How well do first-principles methods describe NdOs4Sb12 (Im-3)?

Debye temperature: calculated: r²SCAN 287 K | expt.: 255 K (skutterudite, calorimetric, fit with separate Einstein term for Nd, specific heat fit)